Computed values

We ran vdW-DF3-opt2 on Ti2NiPtGe2 (P-4m2, tetragonal) and found that its bulk modulus is 156 GPa.
We ran DFT-PBEsol on Y3Cu2Ag (P4/mmm, tetragonal) and found that its bulk modulus is 77 GPa.
When Al4Si2SeS (I-4, tetragonal) is calculated with DFT-HSE06, the bulk modulus is 68 GPa.
We ran EAM (force field) on ZrTiAg8 (C2/m) and found that its bulk modulus is 94 GPa.
When InGa5Al2P2As6 (Fmm2, orthorhombic) is calculated with PET-OMat-S (machine-learned potential), the bulk modulus is 63 GPa.
When FeIr4Zn (P4/mmm, tetragonal) is calculated with MACE-MPA-0 (machine-learned potential) (remark: not the ground state), the bulk modulus is 242 GPa.
We ran DFT-PBEsol on Mg2YSc3Pd6 (I4mm) and found that its bulk modulus is 110 GPa.
We ran PET-OMAD-S (machine-learned potential) on Hf2TaAg (Ama2, orthorhombic) and found that its bulk modulus is 131 GPa.
When Ti3Pt3Ge2Si (Imm2, orthorhombic) is calculated with MACE-MPA-0 (machine-learned potential), the bulk modulus is 166 GPa.
When CsLi3Ta3NbS12 (R-3, rhombohedral) is calculated with MACE-MPA-0 (machine-learned potential), the bulk modulus is 61 GPa.
When Ti4GaC2As (P-6m2) is calculated with SevenNet-0 (machine-learned potential), the bulk modulus is 141 GPa.
When Ti6Ni7 (R-3m) is calculated with DFT-PBEsol, the bulk modulus is 181 GPa.
We ran MACE-MPA-0 (machine-learned potential) on Ni2Zn2Ge (P-3m1, trigonal) and found that its bulk modulus is 120 GPa.
We ran DFT (LDA) on Ca3PBr2Cl (P4/mmm) and found that its bulk modulus is 46 GPa.
When FeRh5Ga4 (P4/mmm) is calculated with PET-OMat-S (machine-learned potential), the bulk modulus is 177 GPa.
When Hf6ZrTiN2 (Fm-3m, cubic) is calculated with DFT-r2SCAN, the bulk modulus is 151 GPa.
We ran rVV10 on Al2Se5 (C2/m) and found that its bulk modulus is 23 GPa.
We ran DFT-PBEsol on C1b MnPtSn and found that its bulk modulus is 119 GPa.
We ran DFT-PBEsol on HfRu6Zn (P-6m2, hexagonal) and found that its bulk modulus is 256 GPa.
We ran DFT-PBEsol on Sc6N5 (C2/m, monoclinic) and found that its bulk modulus is 175 GPa.
When NiAgCu4 (P-3m1, trigonal) is calculated with EAM (force field), the bulk modulus is 118 GPa.
When Ga3PAsSb (Cm, monoclinic) is calculated with DFT-PBEsol, the bulk modulus is 65 GPa.
When ZnHgGe2P2As2 (P1, triclinic) is calculated with DFT-r2SCAN, the bulk modulus is 73 GPa.
We ran DFT-HSE06 on CsRb2Ag3P2 (R-3m) and found that its bulk modulus is 23 GPa.
We ran DFT-PBEsol on BaSrGe2 (Pmc21) and found that its bulk modulus is 39 GPa.
We ran DFT-PBEsol on BaSrPdAl (R3m, rhombohedral) and found that its bulk modulus is 20 GPa.
We ran SevenNet-0 (machine-learned potential) on HfZrTiNi4As4 (Pm, monoclinic) and found that its bulk modulus is 125 GPa.
When Ga7Al3 (C2/m, monoclinic) is calculated with PET-OMAD-S (machine-learned potential) (remark: doubtful: it relaxed to a cell whose proportions differ from the given one's by over 8%), the bulk modulus is 61 GPa.
When HfTi2Al4 (I4/mmm, tetragonal) is calculated with PET-OMAD-S (machine-learned potential), the bulk modulus is 103 GPa.
When Sr3Pd7Al2 (R-3m) is calculated with DFT-PBEsol, the bulk modulus is 96 GPa.
We ran DFT (LDA) on 1T-PtS2 (P-3m1) (remark: doubtful: it relaxed to a cell whose proportions differ from the given one's by over 8%) and found that its bulk modulus is 86 GPa.
When Ru2Co3Cu5 (P-6m2, hexagonal) is calculated with PET-OMat-S (machine-learned potential), the bulk modulus is 164 GPa.